Simulation summary

Q³ α-cristobalite SiO$_{2}$(101) surface (4.9 SiOH nm⁻²), band of the O-H stretch of weakly hydrogen-bonded OH bonded to Si (3 modes per cell) at the reacting site before the step La-O-H* + HfCl4 → La-O-HfCl3* + HCl (earlier: LaCp3 binds at O-H and loses Cp as CpH, then H2O replaces the grafted group's Cp with OH, releasing CpH (twice)), 1.6 nm² cell; r2SCAN+rVV10 (remark: not checked against measurements; other bonds also changed, which the equation doesn't show); surface-normal component of the infrared intensity per cell 36 km/mol